Simulation summary

Calculations on a two-dimensional (2D) nanosheet of vanadium disulfide with PBEsol yield an electronic DOS in a window of about ±0.2 eV centered on the Fermi energy of 0.766 states/eV per atom and an average in-plane Young's modulus Y2D of 98.21 N/m.